According to r2SCAN meta-GGA, Mo replacing Al in double perovskite strontium aluminum tantalate (Fm3̄m, No. 225) (1 of 4 replaced) has a lattice parameter a of 7.868 Å, an average bond length at the dopant site (6 nearest neighbors) of 2.024 Å and a ΔV/V (per-atom volumes) of 2.858 %. At the N12-SX level, a 2D sheet of Al₂Se₅ (C2/m, No. 12) (4-layer slab) shows a calculated E_g^dir of 2.432 eV.